First-principles data

Within PBEsol, C$_{\mathrm{N}}$ (next to 3 Hf and 3 Mo) in HfZr$_{2}$MoN$_{4}$ (hafnium zirconium molybdenum nitride) (space group P3m1) (1 in 16) is found to have a substitution energy E$_{sub}$ of 0.79 eV.
Within DD-r²SCANH, N$_{\mathrm{O}}$ (site 2 of 4) in SrCaU$_{2}$O$_{8}$ (strontium calcium uranium oxide) (space group P2/m) (1 in 16) (remark: doubtful) is found to have a calculated largest energy gap near the Fermi level of 2.268 eV.
CuMnGaSe$_{3}$ (copper manganese gallium selenide) (space group P1) was studied in PBEsol, where its volume per atom equals 22.3 A^3/atom.
V$_{\mathrm{La}}^{×}$ in LaCr$_{2}$Si$_{2}$C (space group P4/mmm) (24-atom cell, from the pure elements) was studied in PBEsol, where its formation enthalpy equals 4.63 eV.
Within PBEsol, intermetallic Zr$_{4}$Au$_{4}$AlGa$_{3}$ (space group P-43m) is found to have a polycrystalline longitudinal elastic wave velocity v$_{l}$ of 4.599 km/s, a transverse elastic wave velocity in the polycrystal of 2.376 km/s and a Debye temperature from elastic wave velocities of 290.9 K.
The (10-10) surface plane of Zn$_{3}$Se$_{2}$Te (space group P6$_{3}$mc) (7.1 Å film) was studied in PBEsol, where its calculated bandgap energy equals 1.41 eV.
Within vdW-DF3-opt1, a neutral N-on-C antisite in Nb3CN2 (space group Cmc21) (24-atom cell) is found to have a DOS near E$_{F}$ (about ±0.4 eV) of 0.330 states/eV per atom.
A neutral Y vacancy (11-fold site) in Y6ZnTe2 (space group P-62m) (27-atom cell) was studied in r²SCAN, where its DOS near E$_{F}$ (about ±0.4 eV) equals 1.023 states/eV per atom.
Within MACE-MPA-0 (machine-learned potential), V$_{\mathrm{O}}^{×}$ (next to 3 Sc and 3 Zn) in Sc$_{2}$Zn$_{2}$O$_{5}$ (scandium zinc oxide) (space group P-3m1) (36-atom cell, from the pure elements) is found to have a formation enthalpy of 5.21 eV.
Within PBEsol, the (110) surface plane of intermetallic Ag$_{3}$Cu$_{7}$ (space group P4mm) (3.9 Å film) (remark: doubtful) is found to have a DOS near E$_{F}$ (about ±0.2 eV) of 0.288 states/eV per atom.
Within r²SCAN, HT-TiPtGe is found to have a DOS near E$_{F}$ (about ±0.4 eV) of 0.400 states/eV per atom.
Pb$_{\mathrm{Ag}}$ in KAgSe (potassium silver selenide) (space group P4/nmm) (1 in 8) was studied in SOGGA, where its substitution energy E$_{sub}$ equals 1.13 eV.